Simulation summary

## 2H-AlN, point defect Os$_{\mathrm{Al}}$, charge +3, spin 1, about C3v symmetry, nucleus: N with 1 Os at 1.90 Å and 3 Al at 2.01 Å, 1.9 Å from the atom with the most spin
r2SCAN on HSE06 geometries results
remark: in a test radical the isotropic part was over 25% off the all-electron value
¹⁴N isotropic hyperfine coupling constant: 4.14 MHz
axial part b of the ¹⁴N hyperfine interaction (A∥ = a$_{iso}$ + 2b): -2.52 MHz

## hexagonal GaN, point defect Cr$_{\mathrm{Ga}}$, charge -1, spin 2, about C3v symmetry, nucleus: N with 3 Ga at 1.92 Å and 1 Cr at 2.02 Å, 2.02 Å from the atom with the most spin
DD-PBE0 on HSE06 geometries results
¹⁴N isotropic hyperfine coupling constant: -3.01 MHz
axial part b of the ¹⁴N hyperfine interaction (A∥ = a$_{iso}$ + 2b): -0.36 MHz
¹⁴N NQCC: -1.05 MHz
spin density integrated over the atom's Voronoi cell: 0.027 electrons

## cubic BN, (Mg$_{\mathrm{B}}$–C$_{\mathrm{N}}$) defect complex, charge -1, spin 1/2, about C3v symmetry, nucleus: N with 4 B at 1.55 to 1.58 Å, 2.6 Å from the atom with the most spin, mean of 6 alike
DD-PBE0 on HSE06 geometries results
¹⁴N isotropic hyperfine coupling constant: 1.06 MHz
axial part b of the ¹⁴N hyperfine interaction (A∥ = a$_{iso}$ + 2b): 0.40 MHz
spin density integrated over the atom's Voronoi cell: 0.004 electrons

## β-Si3N4 (space group P63/m), Sc on Si's site, charge 0, spin 1/2, about Cs symmetry, nucleus: N with 3 Si at 1.75 to 1.77 Å, 2.83 Å from the atom with the most spin, mean of 2 alike
PBEsol on HSE06 geometries results
¹⁴N isotropic hyperfine coupling constant: 4.57 MHz
axial part b of the ¹⁴N hyperfine interaction (A∥ = a$_{iso}$ + 2b): 5.02 MHz
¹⁴N NQCC: -1.32 MHz
spin density integrated over the atom's Voronoi cell: 0.097 electrons